Computed values

crystal  space group  method  N(E_F) [per eV per atom]
orthorhombic Ni2ZrSc  Amm2, orthorhombic  r2SCAN meta-GGA  0.62
orthorhombic Co5MnTi6  Immm, orthorhombic  r2SCAN meta-GGA  0.55
Mn3Pd20P6  Fm-3m  r2SCAN meta-GGA  0.29
orthorhombic Au2PtY  Cmcm, orthorhombic  r2SCAN meta-GGA  0.32